DFT results

Within HSE06 + spin-orbit coupling, the mercury zinc telluride HgZnTe2 (Pmn21, #31) is found to have a S (undoped, 600 K) of -434 μV K⁻¹ and a S (undoped, 900 K) of -307 μV K⁻¹. Within r2SCAN and HSE06, the yttrium copper oxide YCu2O4 (I41/a, #88) is found to have an ion-clamped dielectric constant of 5.83, a lattice contribution to the static dielectric constant of 5.57, an index of refraction of 2.41, a birefringence Δn of 0.345, a normal-incidence reflectivity from ε∞ of 0.172 and a high-frequency polarizability α∞ of 11.2 Å³ per formula unit. the magnesium zinc sulfide MgZnS2 (Cm, #8) was studied in HSE06, where its ion-clamped dielectric constant equals 4.36, its index of refraction equals 2.09, its birefringence Δn equals 0.021, its normal-incidence reflectivity from ε∞ equals 0.124 and its high-frequency polarizability α∞ equals 10.6 Å³ per formula unit. Within r²SCAN, Sc2WO6 (P321) is found to have a largest longitudinal piezoelectric stress constant of 0.29 C/m², a maximum longitudinal piezoelectric strain coefficient of 1.7 pC/N, a maximum shear piezoelectric charge constant of 11.3 pC/N, an absolute value of the hydrostatic piezoelectric modulus dh of 0.0 pC/N, a longitudinal g_max of 5.8 mV m/N and a highest electromechanical coupling constant K² (thickness mode) of 0.1 %. Ag3AsSe4 (Pmn21, #31) was studied in r2SCAN and r2SCAN+rVV10, where its ion-clamped dielectric constant equals 10.6, its lattice contribution to the static dielectric constant equals 2.52, its index of refraction equals 3.25, its birefringence Δn equals 0.151, its normal-incidence reflectivity from ε∞ equals 0.281 and its high-frequency polarizability α∞ equals 35.8 Å³ per formula unit. Within r2SCAN + spin-orbit coupling, hole carriers in PbFCl-type calcium hydride chloride (remark: The holes are so heavy that they may hop rather than move in bands, which the calculation assumes) is found to have a (S²σ/τ)_max at room temperature of 12 ×10¹⁰ W/(m K² s), a (S²σ/τ)_max at T = 600 K of 21 ×10¹⁰ W/(m K² s) and a (S²σ/τ)_max at T = 900 K of 29 ×10¹⁰ W/(m K² s). the lithium copper antimonide Li2CuSb (F-43m, #216) was studied in r²SCAN, where its ion-clamped dielectric constant equals 14.7, its lattice contribution to the static dielectric constant equals 7.46, its index of refraction equals 3.83, its birefringence Δn equals 0.000, its normal-incidence reflectivity from ε∞ equals 0.343 and its high-frequency polarizability α∞ equals 12.2 Å³ per formula unit. sodium tricyanomelaminate trihydrate (C6H6N9Na3O3) (P-62c, #190) was studied in r2SCAN+rVV10, where its average phonon frequency of the Na atoms equals 187 1/cm, its average phonon frequency of the C atoms equals 916 1/cm, its average phonon frequency of the O atoms equals 357 1/cm, its average phonon frequency of the N atoms equals 655 1/cm and its average phonon frequency of the H atoms equals 1655 1/cm. Within r2SCAN + spin-orbit coupling, conduction-band electrons in MgCa2BaSi2O8 (P-3m1, #164) is found to have a 300 K Seebeck coefficient when doped to 1e+18 carriers per cubic centimeter of -392 μV K⁻¹, a 300 K Seebeck coefficient when doped to 1e+19 carriers per cubic centimeter of -202 μV K⁻¹ and a 300 K Seebeck coefficient when doped to 1e+20 carriers per cubic centimeter of -64 μV K⁻¹. Within HSE06 + spin-orbit coupling, hole carriers in barium copper nitride BaCuN (C2/c, #15) is found to have a 300 K Seebeck coefficient when doped to 1e+18 carriers per cubic centimeter of 494 μV K⁻¹, a 300 K Seebeck coefficient when doped to 1e+19 carriers per cubic centimeter of 303 μV K⁻¹, a 300 K Seebeck coefficient when doped to 1e+20 carriers per cubic centimeter of 146 μV K⁻¹ and a 300 K Seebeck coefficient when doped to 1e+21 carriers per cubic centimeter of 48 μV K⁻¹. Within r²SCAN, the magnesium zinc sulfide MgZn3S4 (I-42m, #121) is found to have a powder SHG coefficient of 5.79 pm/V, a d_max for E(2ω) ∥ E(ω) of 7.91 pm/V and a Miller's rule coefficient Δ of 0.094 pm/V. Within r²SCAN, the rubidium palladium aluminum fluoride RbPdAlF6 (Pnma, #62) (at 300 kelvin) is found to have a median vg of heat-carrying phonons along the direction of lowest κ of 1.1 km s⁻¹ and a κ-weighted median phonon lifetime for transport along the least conductive direction of 0.77 ps.